Computed values

AlAg2Y (#225)
functional: HSE06
remark: doubtful: the k-mesh, or the interpolation on it, may be too coarse
electronic DOS in a window of about ±0.4 eV centered on the Fermi energy: 0.404 states/eV per atom

Ge2SeTe (R3m), Bi substituting for Te, 1 in 7
functional: HSE06
calculated maximum gap around the Fermi energy: 0.508 eV
calculated electronic gap between occupied and empty levels: 0.000 eV